Computed values

2H-SiC (11-20) (space group P63mc, #186), H-passivated thin film, t = 9.3 Å; DFT-PBEsol; ionization potential (IP) 5.06 eV
BiSbSeTe2, sheet; DFT-r2SCAN; ionization potential (IP) 5.34 eV